We ran DFT (r2SCAN) on HfPtAl (space group P-62c) and found that its shortest Pt–Al bond length is 2.57 angstrom and its shortest Hf–Pt bond length is 2.78 angstrom. We ran hybrid DFT (HSE06) on potassium heptafluoroprotactinate(V) (K2PaF7) (space group No. 15) and found that its electronic contribution to the dielectric constant is 2.27, its refr. index is 1.51, its optical birefringence is 0.021, its R (below Eg) is 0.041 and its optical polarizability is 10.8 Å³ per formula unit.